DFT results

Crystal, Symmetry, Functional, Average electron effective mass [mₑ]
BaCaAuO2Cl, "P2/m, No. 10", AM05, 0.65
2H-stannic sulfide, "P-3m1, No. 164", rev-vdW-DF2, 0.39